We ran r2SCAN shifted to the HSE06 gap on CsRbCdGe (#38) and found that its theoretical onset above band gap is 0.47 eV, its onset of direct absorption at 10 per μm is 1.55 eV, its direct absorption at 589 nm is 38 per μm and its efficiency of an ideal solar cell 0.5 μm thick by direct absorption is 11.3 %.